GaN, Mn–Sn defect pair (Mn_Ga–Sn_Ga), charge +1, spin 2, about C1 symmetry, nucleus: Ga with 4 N at 1.94 to 1.95 Å, 3.12 Å from the atom with the most spin, mean of 2 alike
functional: HSE
CQ(⁶⁹Ga): 3.72 MHz
asymmetry parameter η: 0.63
atomic spin population (Voronoi partitioning): 0.011 electrons
s contribution to the site's PAW-sphere spin magnetisation: 0.003 electrons
site-projected net spin of p character (PAW sphere): 0.005 electrons
d-orbital spin population in the atom's PAW sphere: 0.003 electrons